Calculated properties

Co_{Zn} in ZnO (charge +1, spin 2, about Cs symmetry, nucleus: Zn with 4 O at 1.96 to 2.02 Å, 3.24 Å from the atom with the most spin) was studied in r2SCAN on HSE06 geometries, where its zinc-67 nuclear quadrupole coupling constant (NQCC) equals 11.0 MHz and its Voronoi spin population of the atom equals 0.009 electrons.